Computed values

## amorphous AlF3 model, reaction Al* + 3 F* + 2 CO(g) → Al vacancy + AlF3(CO)2(g) at a top Al atom (originally bonded to 5 F), 1.39 nm² cell
RPBE//r2SCAN+rVV10 results
remark: not checked against measurements; one site of one small amorphous model
overall reaction energy per atom removed: 1.72 eV

## (001) surface of SnF4, reaction Sn* + 4 F* + 4 CH3COOH(g) → Sn vacancy + Sn(CH3COO)4(g) + 4 HF(g) at a top Sn atom (originally bonded to 6 F), 1.65 nm² cell
RPBE//r2SCAN+rVV10 results
remark: r2SCAN+rVV10 missed its lab check on which materials etch
overall reaction energy per atom removed: 1.76 eV